Task: estimate the SCAN result for Be2Si2BiSb3 (C2, monoclinic) (remark: doubtful: it includes the strain energy of another functional's geometry).
Answer: E_form 0.14 eV per atom

Task: estimate the DFT-LDA result for Mg2Zn2CdS2Te3 (Cm) (remark: doubtful: it includes the strain energy of another functional's geometry).
Answer: E_form -0.70 eV per atom

Task: estimate the HSE result for Mg2Pb2S3Se (R3m, rhombohedral).
Answer: E_form -0.91 eV per atom

Task: estimate the BEEF-vdW result for BaLa2Fe (R3m, rhombohedral).
Answer: E_form 0.16 eV per atom

Task: estimate the MACE-MPA-0 (machine-learned potential) result for Fe2CoPd2Ni (P4mm).
Answer: E_form 0.02 eV per atom

Q: What does r²SCAN give for SnPb3S3Se (R3m, rhombohedral)?
A: The E_form is -0.61 eV per atom.

Q: What does DFT-LDA give for IrPdMg2 (Fm-3m)?
A: The E_form is -0.51 eV per atom.

Task: estimate the PET-OMAD-S (machine-learned potential) result for Sc3RuRh2 (P-3m1, trigonal).
Answer: E_form -0.88 eV per atom

Task: estimate the PET-OMAD-S+D3(BJ) (machine-learned potential) result for MgZnSi2N4 (I-4, tetragonal).
Answer: E_form -1.19 eV per atom

Task: estimate the HSE result for BaPbTe2 (R3m, rhombohedral) (remark: doubtful: it includes the strain energy of another functional's geometry).
Answer: E_form -1.18 eV per atom

Q: What does MACE-MPA-0 (machine-learned potential) give for Cd4Zn2SeS3Te2 (C2)?
A: The E_form is -0.58 eV per atom.

Q: What does MACE-MPA-0 (machine-learned potential) give for AlSnSe2 (I4/mcm)?
A: The E_form is -0.65 eV per atom.

Q: What does vdW-DF2 give for ScMoV4 (F-43m, cubic) (remark: doubtful: it includes the strain energy of another functional's geometry)?
A: The E_form is 0.11 eV per atom.

Task: estimate the r²SCAN result for Sr6STeSe4 (C2/m).
Answer: E_form -2.32 eV per atom

Q: What does HSE give for YZrNi4Ga2 (P-6m2)?
A: The E_form is -0.60 eV per atom.

Task: estimate the r²SCAN result for GeSn10C (P3m1, trigonal).
Answer: E_form 0.33 eV per atom